Computed values

formula  case  theory  remark  number of free carriers per dopant atom in the host bands
rutile GeO<sub>2</sub>:Nb (P42/mnm) with Nb_Ge on 6.25% of Ge sites, 2.2×10²¹ cm⁻³  periodic neutral impurities, r2SCAN lattice of the undoped host, spin-orbit coupling neglected  HSE06 on r2SCAN geometries  not checked against measurements; one dopant per cell can't show mixed charge states  0.00
4H-SiC (P63mc) with a substitutional V concentration of 1.3×10²¹/cm³ (2.78% of C lattice sites)  dopants neutral and periodically repeated, site with 4 Si nearest neighbours (hexagonal), cell held at the undoped r2SCAN lattice, Wyckoff site symmetry m, SOC off  r2SCAN  not checked against measurements; another form is close in energy, and other methods may prefer it; one dopant per cell can't show mixed charge states  0.00
InGaZnO<sub>4</sub>:Sc (R3m) at a doping concentration of 7.7×10²⁰ cm⁻³ (6.25% of Ga replaced)  crystalline, Ga and Zn in distinct layers, ordered neutral dopants, lattice constants fixed at pristine r2SCAN values, SOC neglected  r2SCAN  not checked against measurements  0.00
Tc-substituted 2H-WS<sub>2</sub> (P63/mmc, 4.17% of W replaced, N_Tc = 7.7×10²⁰ cm⁻³)  3D bulk layered phase, charge-neutral ordered dopants, undoped r2SCAN+rVV10 cell, mm2 dopant site, no spin-orbit  r2SCAN on r2SCAN+rVV10 geometries  not checked against measurements; another form is close in energy, and other methods may prefer it; one dopant per cell can't show mixed charge states  0.00
β-Ga<sub>2</sub>O<sub>3</sub> (C2/m) with substitutional Pb_Ga at a concentration of 1.6×10²¹ cm⁻³ (4.17% of Ga sites)  dopants: neutral and periodic, site neighbors: 6 O, lattice: undoped r2SCAN, site symmetry: m, SOC: off  TASK on r2SCAN geometries  not checked against measurements; another form is close in energy, and other methods may prefer it; one dopant per cell can't show mixed charge states  0.00
Ce-substituted anatase TiO<sub>2</sub> (I41/amd) ([Ce] = 4.6×10²⁰ cm⁻³, 1.56% of Ti sites)  periodic neutral impurities, r2SCAN lattice of the undoped host, spin-orbit coupling neglected  r2SCAN  not checked against measurements  0.00
cubic BN (F-43m) doped with C on 6.25% of the B sites (5.3×10²¹ cm⁻³)  periodic doping, neutral charge state, lattice vectors held at pristine r2SCAN values, 3m symmetry at the dopant, SOC off  LAK on r2SCAN geometries  not checked against measurements; one dopant per cell can't show mixed charge states  0.00